Q: What does r2SCAN give for Sr on the La site (Sr<sub>La</sub>) (next to 3 As, 2 Bi and 1 Sb) in La<sub>4</sub>As<sub>2</sub>SbBi [P2/m, #10] (1 of 16 replaced)?
A: The unit cell dimension a is 7.822 Å, the cell length b is 4.508 Å, the c-axis lattice parameter is 7.913 Å, the mean distance between the dopant and its 6 nearest neighbours is 3.268 Å and the lattice volume change on a per-atom basis is 0.364 %.

Task: estimate the r2SCAN result for Nb on the Ta site (Nb<sub>Ta</sub>) in TaWMoCo<sub>9</sub> [R3m, #160] (1 of 4 replaced).
Answer: unit cell dimension a 5.064 Å, c-axis lattice parameter 18.38 Å, mean distance between the dopant and its 12 nearest neighbours 2.544 Å and lattice volume change on a per-atom basis 0.007 %

Q: What does r2SCAN give for Hf substituting for Ti (site 3 of 5) in Ti5V3Al2N6 [P3m1] (5% Hf)?
A: The unit cell dimension a is 2.965 Å, the c-axis lattice parameter is 22.96 Å, the mean distance between the dopant and its 3 nearest neighbours is 2.155 Å and the lattice volume change on a per-atom basis is 0.693 %.

Task: estimate the r2SCAN+D3(BJ) result for 1T-HfS2 [P-3m1].
Answer: unit cell dimension a 3.633 Å and c-axis lattice parameter 5.911 Å
Experiment gives it a = 3.632 Å (CdI2 type).

Q: What does HSE06 give for Au substituting for Si in SiO2 [P6322] (1 in 12)?
A: The unit cell dimension a is 5.058 Å, the c-axis lattice parameter is 8.752 Å, the mean distance between the dopant and its 4 nearest neighbours is 1.997 Å and the lattice volume change on a per-atom basis is 1.472 %.

Task: estimate the r2SCAN result for Au on the Cu site (Au<sub>Cu</sub>) (site 2 of 2) in YbCu<sub>2</sub> [P6<sub>3</sub>/mmc, #194] (with 12.5% gold).
Answer: unit cell dimension a 5.236 Å

Q: What does r2SCAN give for B on the C site (B<sub>C</sub>) in Ti<sub>3</sub>AlC<sub>2</sub> [P6<sub>3</sub>/mmc, #194] (1 of 16 replaced)?
A: The unit cell dimension a is 3.075 Å, the c-axis lattice parameter is 18.68 Å, the mean distance between the dopant and its 6 nearest neighbours is 2.174 Å and the lattice volume change on a per-atom basis is 0.615 %.

Q: What does r2SCAN give for B on the O site (B<sub>O</sub>) in La<sub>5</sub>Si<sub>3</sub>O [P6<sub>3</sub>/mcm, #193] (1 of 4 replaced)?
A: The unit cell dimension a is 8.936 Å, the c-axis lattice parameter is 6.890 Å, the mean distance between the dopant and its 6 nearest neighbours is 2.729 Å and the lattice volume change on a per-atom basis is 2.230 %.

Q: What does r2SCAN give for chlorine at the fluorine position (Cl_F) (6-fold site) in tetragonal Cs₂RbTiF₆ [I4/m] (1 out of 18)?
A: The unit cell dimension a is 6.567 Å, the c-axis lattice parameter is 9.698 Å, the mean distance between the dopant and the closest atom is 2.480 Å and the lattice volume change on a per-atom basis is 4.532 %.

Task: estimate the r2SCAN result for Pt substituting for Ni (site 1 of 3) in Ni5AuAgIn5 [Cm] (1 in 15).
Answer: unit cell dimension a 9.057 Å, cell length b 5.385 Å, c-axis lattice parameter 8.803 Å, mean distance between the dopant and its 10 nearest neighbours 2.728 Å and lattice volume change on a per-atom basis 1.300 %

Q: What does r2SCAN give for Ge on the As site (Ge<sub>As</sub>) (site 1 of 3) in Ga<sub>3</sub>Al<sub>5</sub>As<sub>3</sub>Sb<sub>5</sub> [Cm, #8] (1 of 9 replaced)?
A: The unit cell dimension a is 7.300 Å, the cell length b is 4.217 Å, the c-axis lattice parameter is 27.92 Å, the mean distance between the dopant and its 4 nearest neighbours is 2.472 Å and the lattice volume change on a per-atom basis is -0.059 %.

Task: estimate the PBEsol result for Mn4RuCo3 [Pmmm].
Answer: unit cell dimension a 2.842 Å, cell length b 4.042 Å and c-axis lattice parameter 8.060 Å

Q: What does r2SCAN+D3(BJ) give for Se on the S site (Se<sub>S</sub>) in SO<sub>3</sub> [P2<sub>1</sub>/c, #14] (1 of 8 replaced)?
A: The unit cell dimension a is 6.132 Å, the cell length b is 4.080 Å, the c-axis lattice parameter is 8.980 Å, the mean distance between the dopant and its 2 nearest neighbours is 1.578 Å and the lattice volume change on a per-atom basis is 1.678 %.

Task: estimate the r2SCAN result for Pb on the Ga site (Pb<sub>Ga</sub>) in Hf<sub>6</sub>RuGa<sub>2</sub> [P-62m, #189] (1 of 6 replaced).
Answer: unit cell dimension a 7.880 Å, c-axis lattice parameter 3.334 Å, mean distance between the dopant and its 11 nearest neighbours 3.092 Å and lattice volume change on a per-atom basis 1.789 %

Q: What does r2SCAN give for Sr on the Ba site (Sr<sub>Ba</sub>) in Ba<sub>2</sub>Pt<sub>8</sub>As [Cm, #8] (1 of 6 replaced)?
A: The unit cell dimension a is 5.583 Å, the cell length b is 18.21 Å, the c-axis lattice parameter is 4.263 Å, the mean distance between the dopant and its 17 nearest neighbours is 3.376 Å and the lattice volume change on a per-atom basis is -0.605 %.

Q: What does r2SCAN+rVV10 give for Ge substituting for Sn in PbSnS2 [R3m] (1 in 7)?
A: The unit cell dimension a is 4.007 Å, the c-axis lattice parameter is 22.34 Å, the mean distance between the dopant and its 6 nearest neighbours is 2.847 Å and the lattice volume change on a per-atom basis is -1.039 %.

Task: estimate the r2SCAN result for Hg substituting for Ga (site 2 of 2) in ScGa2N3 [Cmc21] (1 in 8).
Answer: unit cell dimension a 3.317 Å, cell length b 17.45 Å, c-axis lattice parameter 5.275 Å, mean distance between the dopant and its 4 nearest neighbours 2.216 Å and lattice volume change on a per-atom basis 3.651 %

Task: estimate the r2SCAN result for Y<sub>2</sub>CuAs<sub>2</sub> [P6<sub>3</sub>/mmc, #194].
Answer: unit cell dimension a 4.105 Å, c-axis lattice parameter 14.37 Å, calculated density 6.194 g/cc, mean NN distance 2.660 Å and shortest nearest-neighbor distance 2.370 Å

Q: What does r2SCAN give for PtAg<sub>5</sub> [P-6m2, #187]?
A: The unit cell dimension a is 2.847 Å and the c-axis lattice parameter is 14.36 Å.

Q: What does r2SCAN give for HfZrTiPd4As4 [P1]?
A: The unit cell dimension a is 3.866 Å, the cell length b is 6.511 Å and the c-axis lattice parameter is 7.670 Å.

Q: What does r2SCAN give for Mg<sub>4</sub>PtCu [I422, #97]?
A: The unit cell dimension a is 6.404 Å and the c-axis lattice parameter is 5.310 Å.

Task: estimate the HSE06 result for Fe on the vanadium site (Fe<sub>V</sub>) in tetragonal LaVO<sub>4</sub> [I4<sub>1</sub>/amd, #141] (1 of 6 replaced).
Answer: unit cell dimension a 7.455 Å, c-axis lattice parameter 6.521 Å, mean distance between the dopant and its 4 nearest neighbours 1.694 Å and lattice volume change on a per-atom basis -0.137 %

Task: estimate the r2SCAN result for Sn<sub>4</sub>Sb<sub>3</sub>Te [Cmmm, #65].
Answer: unit cell dimension a 8.709 Å, cell length b 12.33 Å and c-axis lattice parameter 4.391 Å

Task: estimate the r2SCAN result for Sb<sub>3</sub>Te<sub>2</sub>Se<sub>2</sub> [C2/m, #12].
Answer: unit cell dimension a 14.15 Å, cell length b 4.225 Å, c-axis lattice parameter 7.422 Å, calculated density 5.849 g/cc, mean NN distance 2.876 Å and angle β between the conventional lattice vectors a and c 95.30 °